With DFT-PBE, we obtain for cubic CsRbSnCl6 [F-43m] a Poisson's ratio (Hill average) of 0.282, a longitudinal speed of sound in a polycrystal of 2.241 km/s, a transverse speed of sound in a polycrystal of 1.234 km/s and an elastic Debye temperature of 127.7 K.

Calculations on trigonal V2SSe2 [P-3m1] (at p = 1 GPa) with DFT (LDA) yield a net magnetic moment of 0.68 μB per atom.

With DFT-r2SCAN, we obtain for cubic ZnFe2Se4 [Fd-3m] (remark: not the ground state) a net magnetic moment of 0.70 μB per atom.

With GFN1-xTB (tight binding), we obtain for WPtS4 [P-6m2] (-2% biaxial strain in the (0001) plane) a volume of 16.2 Å³ per atom.

Calculations on orthorhombic ZnGeN2 [Pna2_1] (+3% (001) biaxial strain) with DFT (LDA) yield a calculated smallest direct gap of 1.774 eV. As measured, unstrained ZnGeN2 (orthorhombic, Pna21) has a band gap of 3.3 eV.

With PET-OMat-S (machine-learned potential), we obtain for MgCdCo4O6 [P3m1] a volume of 13.0 Å³ per atom.

With r2SCAN+rVV10, we obtain for tetragonal ZrNbN2 [P4/mmm] (-0.5% (001) biaxial strain) a density of states within about 0.2 eV of the Fermi level of 0.418 states/eV per atom.

With DFT-PBEsol, we obtain for orthorhombic Cs2Ba2Cl3Br3 [Pmm2] a mean electron effective mass of 0.43 electron masses.